DFT results

## H–Si–O–Si(CH2)(NH)–OCH3 dimers
PBE results
strain and crowding energy: 2.05 eV per dimer
ionisation energy: 3.96 eV

## F–Si(O)–O–Si(CH2)–CH3 dimers at +1% strain
PBE results
strain and crowding energy: 1.73 eV per dimer
ionisation energy: 4.83 eV

## HCC–Si(NH)–O–Si–CH3 surface dimer at −1% strain
PBE results
strain and crowding energy: 1.26 eV per dimer
ionisation energy: 3.45 eV

## H3C–Si–CH2–Si–OH dimers at +1.5% strain
PBE results
strain and crowding energy: 0.62 eV per dimer

## H3C–Si(O)(O)–Si–SH surface dimer under +1% strain
PBE results
strain and crowding energy: 0.77 eV per dimer
ionisation energy: 4.35 eV

## HO–Si(μ-O)Si(O)–OCH3 dimer subjected to −1% strain
PBE results
strain and crowding energy: 0.31 eV per dimer
ionisation energy: 4.32 eV

## NC–Si–CH2–Si(O)(O)–F dimers at −1% strain
PBE results
strain and crowding energy: 1.22 eV per dimer
ionisation energy: 6.34 eV

## H3C–Si(μ-O)Si(O)–CH3 dimer unit
PBE results
strain and crowding energy: 0.92 eV per dimer
ionisation energy: 4.01 eV

## H2N-Si(NH)-Si-H dimer structure (ε = +1.5%)
PBE results
strain and crowding energy: 0.93 eV per dimer

## HO–Si–NH–Si(NH)–OCH3 dimer configuration (strain = −1%)
PBE results
strain and crowding energy: 0.74 eV per dimer
ionisation energy: 3.47 eV

## H2N–Si(μ-O)Si(O)–OH dimer subjected to +0.5% strain
PBE results
strain and crowding energy: 0.25 eV per dimer
ionisation energy: 4.06 eV

## HS–Si–NH–Si(O)–PH2 dimers at −1% strain
PBE results
strain and crowding energy: 1.23 eV per dimer

## HO–Si–S–Si(O)(O)–SH dimers at +0.5% strain
PBE results
strain and crowding energy: 0.86 eV per dimer
ionisation energy: 4.75 eV

## H2N–Si–CH2–Si(NH)–OH dimer configuration (strain = +1.5%)
PBE results
strain and crowding energy: 1.22 eV per dimer

## F–Si(O)(O)–CH2–Si–OH dimers (ε = +0.5%)
PBE results
strain and crowding energy: 0.40 eV per dimer
ionisation energy: 4.49 eV

## Cl-Si(O)(O)-S-Si-Cl dimer model (applied strain: +0.5%)
PBE results
strain and crowding energy: 1.76 eV per dimer
ionisation energy: 5.72 eV